DFT results

Formula & Symmetry & System & Theory & Remark & Result \\
\hline
Ga4Al2N5P & Cm & neutral Ga vacancy (site 1 of 4), 36-atom cell & PBEsol+SOC & - & max. atomic spin moment m$_s$ 0.267 μB; highest atom-resolved orbital moment m$_L$ in absolute value 0.000 μB \\
SrYGa$_4$ & I$\bar{4}$m2 & - & OFR2 & - & electronic density of states near the Fermi level (within about 0.2 eV) 0.559 states/eV per atom \\
Ti$_2$Rh$_4$Ni$_2$B & I4/mmm & - & r2SCAN & - & E$_{form}$ -0.66 eV per atom \\
Y$_2$C$_3$N$_6$ & P$\bar{1}$ & substitutional Cr on the Y site, 1 out of 6 & PBEsol+DMFT & - & maximum long-time d-shell magnetic moment in the paramagnetic phase 3.018 μB; largest instantaneous d-electron local moment 3.184 μB \\
Bi$_2$InS$_4$I(010) surface & C2/m & t$_{film}$ = 3.9 Å & PBEsol & - & surface energy γ 0.22 J/m² \\
TiW$_3$(010) surface & Immm & t$_{film}$ = 4.4 Å & PBEsol & - & surface energy γ 3.13 J/m² \\
Pd2AgCuIn & R3m & neutral Ag vacancy, 35-atom cell, from the pure elements & PET-OMAD-S (machine-learned potential) & - & formation energy E$_f$ 1.49 eV \\
Ti$_4$C$_3$O & Cmmm & neutral O monovacancy, 32-atom supercell & r2SCAN & - & avg. 1NN radial relaxation around the defect (+ outward, − inward) 0.041 Å; maximum atomic displacement in the host lattice 0.059 Å \\
PbFCl-type zirconium oxysulfide & - & neutral Zr monovacancy, vs. pure elements, 24 atoms/cell & HSE06 & doubtful: it includes the strain energy of another functional's geometry & formation energy E$_f$ 12.23 eV \\
GdCu2Si2 & I4/mmm & (100) surface, 4.0 Å film & PBEsol+SOC & - & surface energy γ 1.74 J/m² \\
In$_5$As$_3$Sb$_2$ & C2/m & neutral As-on-In antisite defect (site 1 of 3), 30-atom supercell & HSE06 & - & electronic density of states near the Fermi level (within about 0.4 eV) 0.424 states/eV per atom \\
LaCu$_2$P$_2$ & - & (10$\bar{1}$1) slab, ~12 Å thick, indexed on the ordered crystal's axes, outermost La replaced by Hf & HSE06 & - & electronic density of states near the Fermi level (within about 0.2 eV) 0.368 states/eV per atom \\
Fe2HfSi2 & Pbcm & (010) surface, 10.4 Å film & r2SCAN & doubtful & magnetization M 0.11 μB/atom \\
Ga2PSb & P3m1 & (11-20) surface, 6.1 Å film & PBEsol & - & electron affinity χ 4.59 eV \\
C15 ScAl2 & Fd-3m & Si substituting for Al, 1 in 16 & PBEsol & - & substitution energy -0.24 eV \\
Cs$_2$SCl$_4$Br$_2$ & I4/mmm & - & PBEsol & - & atomic volume 30.3 Å^3/atom \\
Rb3RhCl2F4 & C2/m & - & HSE06 & - & E$_{form}$ -2.21 eV per atom \\
Mg$_2$Sc$_2$Ir$_4$B & I4/mmm & substitutional N on the B site, 1 out of 4 & SOGGA11 & - & electronic density of states near the Fermi level (within about 0.4 eV) 0.259 states/eV per atom \\
TiMoSi2C4 & P3m1 & - & HSE06 & - & electronic density of states near the Fermi level (within about 0.4 eV) 0.212 states/eV per atom \\
CaMgSc$_4$O$_8$ & R3m & substitutional Bi on the Ca site, 1 out of 4 & HSE06 & doubtful: it includes the strain energy of another functional's geometry & substitution energy 7.94 eV \\
Au$_5$In & P4/mmm & substitutional Zn on the Au site (next to 9 Au and 1 In), 1 out of 20 & r2SCAN & - & lattice parameter a 3.582 Å; c-axis lattice parameter 8.570 Å; average bond length at the dopant site (10 nearest neighbors) 2.828 Å; change in cell volume per atom -0.706 % \\
D019 Ni$_3$In & - & substitutional vanadium on the Ni site, 1 out of 18 & r2SCAN & doubtful: it includes the strain energy of another functional's geometry & substitution energy 0.00 eV \\
cubic strontium titanium oxide & Pm$\bar{3}$m & substitutional Gd on the Sr site, 1 out of 8 & HSE06 & - & theoretical energy of the lowest unoccupied state relative to the highest occupied state 0.000 eV; max. atomic spin moment m$_s$ 6.846 μB \\
GeGaSbSe & P3m1 & - & LDA & doubtful: it relaxed to a cell whose proportions differ from the given one's by over 8% & minimum optical phonon frequency ω$_{min}$ at the Γ point (imaginary modes negative) 49.87 cm^-1 \\
HfCo2P2 & P-3m1 & (11-20) surface, 12.7 Å film & r2SCAN & - & workfunction 4.46 eV \\
Ti$_2$CrIr(110) surface & Fm$\bar{3}$m & t$_{film}$ = 8.6 Å & LDA & - & workfunction 4.28 eV \\
Rb$_2$CdSnCl$_6$(10$\bar{1}$0) surface & R$\bar{3}$ & t$_{film}$ = 8.7 Å & rVV10 & - & electron affinity χ 3.69 eV \\
Cd$_2$SSe & Pm & neutral Se monovacancy (site 2 of 3), vs. pure elements, 24 atoms/cell & PBEsol & - & formation energy E$_f$ 2.65 eV \\
Mo$_2$Ru$_3$Ni(11$\bar{2}$0) surface & P$\bar{6}$m2 & t$_{film}$ = 8.2 Å & optPBE-vdW & - & workfunction 4.42 eV \\
NbVI$_6$ & P$\bar{3}$1m & neutral interstitial Ar atom, 24-atom supercell & r2SCAN+D3(BJ)-ATM & - & M$_{tot}$ per cell 6 μB; max. atomic spin moment m$_s$ 2.536 μB \\
La2MnPt4Si3 & P-4m2 & Fe substituting for Mn, 1 in 4 & PBEsol & not the ground state & electronic density of states near the Fermi level (within about 0.4 eV) 0.641 states/eV per atom; spin polarization near E$_F$ -5.99 %; M$_{tot}$ per cell 13.8 μB; max. atomic spin moment m$_s$ 3.420 μB \\
RbKBrI(110) surface & P4/mmm & t$_{film}$ = 3.5 Å & HSE06+D3(BJ) & - & VBM depth below vacuum 6.37 eV \\